{"formula": "monoclinic Zn5CdO6", "sg": "Cm, monoclinic", "xc": "HSE06@PBE", "calculated minimum vertical band gap [eV]": 2.039}
{"formula": "PbSe (lead(II) selenide)", "case": "2D sheet, using the SnSe cell parameters", "xc": "HSE03", "ionization energy [eV]": 4.27}